Computed values

r2SCAN run on Ba5 Ga5 Sn1 (P-6m2, no. 187), +3.6% (0001) biaxial strain, out-of-plane dimension fixed finished: DOS near E_F (about ±0.4 eV) = 0.373 states/eV per atom, strain-induced change in total energy = 15.13 meV/atom, ⟨σ_∥⟩ (tension positive) = 1.518 GPa